Calculated properties

formula & space group & system & functional & result \\
\hline
tetragonal Ge1 Hf2 O6 Sn1 & P4/mmm, tetragonal & at 2 GPa & DFT (PBEsol) & atomic volume 13.6 Å³ per atom \\
rhombohedral Mg1 N2 Pb1 & R$\bar{3}$m, rhombohedral & - & DFT (PBEsol) & lowest zone-center optical phonon frequency (negative if imaginary) 161.9 1/cm \\